formula & symmetry & system & functional & remark & result \\
\hline
YbAuSb & P63mc & (10-10) surface, 16.1 Å film & r²SCAN+D4+SOC & doubtful & work function 4.2 eV \\
CuBiSe2 & Pnma & - & r2SCAN meta-GGA & - & lattice constant a 6.534 Å; lattice constant b 4.107 Å; lattice constant c 14.98 Å \\
Mg₅Rh₆Cu & Immm & - & r²SCAN+SOC & doubtful: it includes the strain energy of another functional's geometry & formation energy -0.4 eV/atom \\
Au₂AgZn & P4/mmm & (110)-oriented surface, 8.3 Å film & PET-OMat-S (machine-learned potential) & - & surface energy 0.8 J/m2 \\